Calculated properties

formula  system  theory  remark  result
Cl atom adsorbed on bare IrO₂(110)  at an adsorbate coverage of 0.83 per square nanometre  r2SCAN+rVV10  the thin slab distorts  shortest bond from adsorbate Cl to surface Ir 2.26 Å
AlMeCl2 adsorbed on Ir(111), with a quarter layer of O in fcc hollows (2×2)  coverage 0.98 per nm², intact  r2SCAN+rVV10  at best metastable, as a reacted form is lower in r2SCAN+rVV10  shortest bond from adsorbate Cl to surface Ir 2.43 Å; shortest bond from adsorbate Al to surface O 1.81 Å; largest change in Al-Cl bond length on adsorption 0.215 Å; largest change in Al-C bond length on adsorption 0.005 Å; largest change in C-H bond length on adsorption 0.004 Å